Computed values

Within r²SCAN, a neutral Rb-on-Ag antisite in FrRb2Ag3Sb2 (space group R-3m) (32-atom cell) is found to have an average outward movement of the atoms coordinating the defect site of 0.589 Å and a maximum change in position of a host atom of 0.600 Å.
Within HSE06, a neutral O monovacancy (site 4 of 4) in Rb$_4$CuSi$_2$O$_7$ (space group P$\bar{1}$) (28-atom cell) is found to have an average outward movement of the atoms coordinating the defect site of -0.043 Å and a maximum change in position of a host atom of 0.221 Å.
A neutral Ni vacancy (site 4 of 4) in Fe2Ni9Zn (space group P4/mmm) (48-atom cell) was studied in PBEsol, where its average outward movement of the atoms coordinating the defect site equals -0.028 Å and its maximum change in position of a host atom equals 0.077 Å.
Within r²SCAN, a neutral Te monovacancy (4-fold site) in Sc$_4$AsTe$_4$ (space group C2/m) (27-atom cell) is found to have an average outward movement of the atoms coordinating the defect site of 0.156 Å and a maximum change in position of a host atom of 0.239 Å.
A neutral Zr-on-Pb antisite defect in Zr$_2$PbC MAX phase (32-atom cell) was studied in r²SCAN, where its average outward movement of the atoms coordinating the defect site equals -0.001 Å and its maximum change in position of a host atom equals 0.035 Å.
Within r²SCAN, a neutral Rh monovacancy in CaRh$_3$Ga$_2$ intermetallic (space group P6/mmm) (36-atom cell) is found to have an average outward movement of the atoms coordinating the defect site of -0.009 Å and a maximum change in position of a host atom of 0.088 Å.
A neutral Br-on-Na antisite (site 1 of 2) in Na2CdSnBr6 (space group R3) (30-atom cell) was studied in HSE06, where its average outward movement of the atoms coordinating the defect site equals 0.113 Å and its maximum change in position of a host atom equals 0.819 Å.
A neutral Rh monovacancy in Ba$_2$Rh intermetallic (space group P$\bar{3}$m1) (27-atom cell) was studied in r²SCAN, where its average outward movement of the atoms coordinating the defect site equals 0.141 Å and its maximum change in position of a host atom equals 0.146 Å.
Within r²SCAN, a neutral Mg monovacancy (10-fold site) in Mg$_4$Au$_2$In intermetallic (space group R$\bar{3}$m) (28-atom cell) is found to have an average outward movement of the atoms coordinating the defect site of -0.148 Å and a maximum change in position of a host atom of 0.529 Å.
A neutral Mo monovacancy in YMoN$_3$ (yttrium molybdenum nitride) (space group Ama2) (30-atom cell) was studied in r²SCAN, where its average outward movement of the atoms coordinating the defect site equals 0.068 Å and its maximum change in position of a host atom equals 1.530 Å.
Within r²SCAN, a neutral Ga monovacancy in CaAu$_2$GaAl intermetallic (space group P4/nmm) (30-atom cell) is found to have an average outward movement of the atoms coordinating the defect site of -0.123 Å and a maximum change in position of a host atom of 0.174 Å.
A neutral Rh-on-Al antisite defect in WRh$_2$Al intermetallic (space group P4/mmm) (32-atom cell) was studied in r²SCAN, where its average outward movement of the atoms coordinating the defect site equals 0.008 Å and its maximum change in position of a host atom equals 0.110 Å.
A neutral P monovacancy (site 3 of 6) in In$_4$Ga$_3$P$_6$As (space group Cm) (42-atom cell) was studied in PBEsol, where its average outward movement of the atoms coordinating the defect site equals -0.065 Å and its maximum change in position of a host atom equals 0.598 Å.
A neutral Ir-on-In antisite defect in Sr$_2$Ir$_2$InSi (strontium iridium indium silicide) (space group P4mm) (24-atom cell) was studied in r²SCAN, where its average outward movement of the atoms coordinating the defect site equals -0.102 Å and its maximum change in position of a host atom equals 0.189 Å.
Within r²SCAN, a neutral Ag-on-Ni antisite (4-fold site) in AgNi5Te8 (space group I-4m2) (28-atom cell) is found to have an average outward movement of the atoms coordinating the defect site of 0.190 Å and a maximum change in position of a host atom of 0.194 Å.
Within r²SCAN, a neutral Pt-on-Sn antisite defect in Pt$_2$GeSn (space group Pmmn) (32-atom cell) is found to have an average outward movement of the atoms coordinating the defect site of 0.014 Å and a maximum change in position of a host atom of 0.086 Å.